| compound | system | functional | remark | result |
|---|---|---|---|---|
| a-Si3N4 slab terminated by NH2 (4.3 nm⁻²) and NH (4.3 nm⁻²) | tricarbonyl(trimethylenemethane)ruthenium adsorbed on a full inhibitor layer of hexafluoroacetylacetone (enol) (bound by Hhfac + NH2* → C5HO2F6* + NH3; 1.7 per nm²), less one molecule per cell,, 1.16 nm² periodic slab model | transition-state theory on rev-vdW-DF2//r²SCAN+rVV10 | not checked against measurements; one patch of a glass that a learned potential made; the slab has a lower form; with estimated vibrations | k_B T² d ln k_des/dT for molecular desorption at 250 °C 0.55 eV; log10[k_des,mol (s⁻¹)] at 150 °C 11.0; log10[k_des,mol (s⁻¹)] at 250 °C 12.3 |
| bare W(110) surface | tetrakis(dimethylamido)hafnium adsorbed on a full inhibitor layer of pyridine (bound by pyridine → C5H4N* + ½ H2; 4.7 per nm²), less one molecule per cell,, 1.48 nm² periodic slab model | transition-state theory on rev-vdW-DF2//r²SCAN+rVV10 | not checked against measurements; with estimated vibrations | k_B T² d ln k_des/dT for molecular desorption at 250 °C 0.80 eV; log10[k_des,mol (s⁻¹)] at 150 °C 9.6; log10[k_des,mol (s⁻¹)] at 250 °C 11.4; log10[k_des,mol (s⁻¹)] at 350 °C 12.6 |